First-principles data

[r2SCAN] Co2TiSn (P63/mmc): mean Bader charge on cobalt atoms = -0.63 e, mean Bader charge on titanium atoms = 1.34 e, mean Bader charge on tin atoms = -0.07 e
[r2SCAN] Li2TiF6 (P42/mnm): mean Bader charge on lithium atoms = 0.92 e, mean Bader charge on titanium atoms = 2.56 e, mean Bader charge on fluorine atoms = -0.73 e
[r2SCAN] O10Os2Sm3 (P-1): mean Bader charge on samarium atoms = 2.27 e, mean Bader charge on osmium atoms = 2.32 e, mean Bader charge on oxygen atoms = -1.14 e
[r²SCAN+rVV10] ScInSnF6 (P3m1): mean Bader charge on scandium atoms = 2.23 e, mean Bader charge on indium atoms = 0.95 e, mean Bader charge on tin atoms = 1.60 e, mean Bader charge on fluorine atoms = -0.80 e
[r2SCAN] V4MnIr5 (P4/mmm): mean Bader charge on vanadium atoms = 1.20 e, mean Bader charge on manganese atoms = 0.84 e, mean Bader charge on iridium atoms = -1.13 e
[r2SCAN] GeRhZn (P4/nmm): mean Bader charge on rhodium atoms = -0.60 e, mean Bader charge on zinc atoms = 0.22 e, mean Bader charge on germanium atoms = 0.38 e
[r2SCAN] GaZn4Zr5 (P4/mmm): mean Bader charge on zirconium atoms = 1.08 e, mean Bader charge on zinc atoms = -1.07 e, mean Bader charge on gallium atoms = -1.14 e
[r²SCAN+rVV10] K6NbP4 (P63mc): mean Bader charge on potassium atoms = 0.76 e, mean Bader charge on niobium atoms = 1.45 e, mean Bader charge on phosphorus atoms = -1.50 e
[r²SCAN+rVV10] AgCl6Li2Pb (C2/c): mean Bader charge on lithium atoms = 0.90 e, mean Bader charge on silver atoms = 0.84 e, mean Bader charge on lead atoms = 1.37 e, mean Bader charge on chlorine atoms = -0.67 e
[r2SCAN] ZrCu5 (P6/mmm): mean Bader charge on zirconium atoms = 1.66 e, mean Bader charge on copper atoms = -0.33 e
[r2SCAN] Ru3Ta (Pm-3m): mean Bader charge on tantalum atoms = 1.43 e, mean Bader charge on ruthenium atoms = -0.48 e
[r²SCAN+rVV10] LaYSe3 (Pnma): mean Bader charge on lanthanum atoms = 1.83 e, mean Bader charge on yttrium atoms = 1.97 e, mean Bader charge on selenium atoms = -1.27 e
[r2SCAN] Sc4NiRh2 (R-3m): mean Bader charge on scandium atoms = 1.47 e, mean Bader charge on nickel atoms = -1.19 e, mean Bader charge on rhodium atoms = -2.35 e
[r²SCAN+rVV10] CaPa2S6 (P-31m): mean Bader charge on calcium atoms = 1.59 e, mean Bader charge on protactinium atoms = 2.37 e, mean Bader charge on sulfur atoms = -1.06 e
[r²SCAN+rVV10] C20H13IO2S (P-1): mean Bader charge on carbon atoms = 0.00 e, mean Bader charge on hydrogen atoms = 0.07 e, mean Bader charge on oxygen atoms = -1.24 e, mean Bader charge on sulfur atoms = 1.39 e, mean Bader charge on iodine atoms = 0.15 e
[r2SCAN] AlLa2Pt2 (C2/c): mean Bader charge on lanthanum atoms = 1.40 e, mean Bader charge on platinum atoms = -1.86 e, mean Bader charge on aluminum atoms = 0.91 e
[r2SCAN] AsBCaF10 (Pnma): mean Bader charge on calcium atoms = 1.78 e, mean Bader charge on boron atoms = 2.53 e, mean Bader charge on arsenic atoms = 3.30 e, mean Bader charge on fluorine atoms = -0.76 e
[r2SCAN] Zr3SbN (Cmcm): mean Bader charge on zirconium atoms = 1.25 e, mean Bader charge on antimony atoms = -1.80 e, mean Bader charge on nitrogen atoms = -1.96 e
[r2SCAN] Ag3LaSi2 (C2/m): mean Bader charge on lanthanum atoms = 1.56 e, mean Bader charge on silver atoms = -0.25 e, mean Bader charge on silicon atoms = -0.40 e
[r2SCAN] Ir2Pt4W (C2/m): mean Bader charge on tungsten atoms = 1.41 e, mean Bader charge on iridium atoms = -0.22 e, mean Bader charge on platinum atoms = -0.24 e
[r2SCAN] K2O6PaW (Fm-3m): mean Bader charge on potassium atoms = 0.84 e, mean Bader charge on protactinium atoms = 2.89 e, mean Bader charge on tungsten atoms = 2.91 e, mean Bader charge on oxygen atoms = -1.25 e
[r2SCAN] Sc6Rh5Ga (Immm): mean Bader charge on scandium atoms = 1.56 e, mean Bader charge on rhodium atoms = -1.67 e, mean Bader charge on gallium atoms = -1.03 e
[r2SCAN] Ca2MgPt2Sn3 (Cm): mean Bader charge on calcium atoms = 1.38 e, mean Bader charge on magnesium atoms = 1.50 e, mean Bader charge on platinum atoms = -1.92 e, mean Bader charge on tin atoms = -0.14 e
[r2SCAN] Cu3Ni (C2/m): mean Bader charge on nickel atoms = -0.08 e, mean Bader charge on copper atoms = 0.03 e